Simulation summary

Sc$_2$O in P6$_3$mc; MACE-MPA-0 (machine-learned potential); lowest zone-center optical phonon frequency (negative if imaginary): 68.03 1/cm
MgCN2 in R-3m, -2% uniaxial strain along [11-20]; PET-MAD-S 1.6 (machine-learned potential); cell volume per atom: 10.7 Å³/atom
VNbIn$_2$O$_8$ in P2; HSE06 (remark: doubtful: it includes the strain energy of another functional's geometry); mixing enthalpy with respect to P2/c InNbO$_4$ and P2/c InVO$_4$: 6.716 meV/atom
IrCu$_2$Ti in P4mm, on the lattice of TiCu2Al; TM; D(E) averaged from about 0.2 eV below to about 0.2 eV above E$_F$: 0.774 states/eV per atom; mean carrier speed at the Fermi energy: 3.017 10⁵ m/s